First-principles data

compound & symmetry & theory & result \\
\hline
Rh8H7 & Fm-3m & DFT-PBEsol & magnetization M 0.00 μ_B/atom \\
monoclinic TlBa2ReO6 & C2/m & DFT (r2SCAN) & rigidity modulus 24 GPa; Young's modulus 64 GPa \\
hexagonal RbScTe2 & P63/mmc & r2SCAN+rVV10 & formation energy per atom -1.47 eV/atom \\
orthorhombic Ti2GaAl4Si & Cmmm & DFT-PBEsol & mean atomic volume 15.1 Å3/atom \\